MgNb2S4 (Pnnm), neutral H interstitial, 28-atom cell, from the pure elements / DFT (r2SCAN) / formation energy: 1.1 eV
CuRh2Sn2 (Pmma), Sn(i)^0 center, pure-element reservoirs, 30-atom supercell / DFT (PBEsol) / formation energy: 0.5 eV
Hf3TaS4Se4 (Cm), neutral Se vacancy (site 1 of 4), 24-atom cell, from the pure elements / PET-OMat-S (machine-learned potential) (remark: doubtful: it includes the strain energy of another functional's geometry) / formation energy: 3.2 eV
ZrNi8Zn3 (P3m1), V(Ni)^0 center (site 1 of 4), pure-element reservoirs, 36-atom supercell / r2SCAN+rVV10 / formation energy: 1.4 eV
KAlSiO4 (I-4), neutral Si interstitial, 28-atom cell, from the pure elements / hybrid DFT (HSE06) (remark: doubtful: it includes the strain energy of another functional's geometry) / formation energy: 4.7 eV
Ti2Nb3CN4 (P-6m2), C(i)^0 center, pure-element reservoirs, 40-atom supercell / DFT (r2SCAN) / formation energy: -0.6 eV
Zn2Cr3AlSe8 (R-3m), V(Se)^0 center (next to 1 Al, 2 Cr and 1 Zn), pure-element reservoirs, 28-atom supercell / SOGGA (remark: doubtful: it includes the strain energy of another functional's geometry) / formation energy: 3.1 eV
NaBa2Ta3O9 (P-3m1), V(Ba)^0 center, pure-element reservoirs, 30-atom supercell / DFT (r2SCAN) (remark: doubtful) / formation energy: 2.7 eV
HfZr3SeTe7 (Pm), V(Te)^0 center (site 2 of 7), pure-element reservoirs, 24-atom supercell / rVV10 / formation energy: 3.0 eV
Ba2VN3 (Cmcm), v(V)^0 center, pure-element reservoirs, 36-atom supercell / DFT (r2SCAN) / formation energy: 11.7 eV
CaAu (Cmcm), V(Au)^0 center, supercell size: 24 atoms, chemical potential limit: Au-rich / r2SCAN+D3(BJ)-ATM+SOC (remark: doubtful: it includes the strain energy of another functional's geometry) / formation energy: 1.7 eV
Pd2CuSn (P4/mmm), neutral Pd vacancy (next to 4 Cu, 4 Pd and 4 Sn), 32-atom cell, from the pure elements / DFT (PBEsol) / formation energy: 1.4 eV
Sn3Ge2Si3 (P3m1), neutral Si vacancy (site 3 of 3), 32-atom cell, from the pure elements / vdW-DF3-opt1 (remark: doubtful: it includes the strain energy of another functional's geometry) / formation energy: -0.5 eV
K2Sb2SeTe3 (P1), neutral Se-on-Sb antisite (site 1 of 2), 32-atom cell, from the pure elements / PET-OMat-S (machine-learned potential) / formation energy: 1.0 eV
Yb2Pd2In (P4/mbm), Yb(In)^0 center, pure-element reservoirs, 40-atom supercell / PET-OMat-S (machine-learned potential) (remark: doubtful: it relaxed to a cell whose proportions differ from the given one's by over 8%) / formation energy: 0.1 eV
BaFe2Al9 (P6/mmm), B(i)^0 center, pure-element reservoirs, 24-atom supercell / DFT-LDA (remark: doubtful: it includes the strain energy of another functional's geometry) / formation energy: 0.9 eV